Calculated properties

compound & space group & functional & average distance d$_{avg}$ from As to the 2 nearest atoms [Å] \\
\hline
monoclinic As$_{3}$Ba & C2/m & DFT-r2SCAN & 2.461 \\